First-principles data

1. antipolar orthorhombic (Pbca) ZrO₂ doped with 6.25 cat.% Mg, charge-compensated by oxygen vacancies on 3.12% of the O sites, +2% biaxial strain relative to the polar phase's (111) plane, lowest-energy orientation for this phase, one Zr₃₀Mg₂O₆₂ SQS cell: r²SCAN+rVV10 Mg effective coordination number 5.6, mean bond length at Mg sites 2.143 Å, Zr effective coordination number 6.6, mean bond length at Zr sites 2.154 Å, O effective coordination number 3.4, mean bond length at O sites 2.153 Å
2. rutile TiO2 with 4 Mg for Ti and 8 Sb for Ti in 12 formula units, lowest arrangement found, stress-free, space group P42/mnm: r²SCAN+rVV10 (remark: not checked against measurements) effective coordination number (ECoN) of Mg 6, largest deviation of Mg from its ideal lattice site 0.00 Å, largest deviation of O from its ideal lattice site 0.05 Å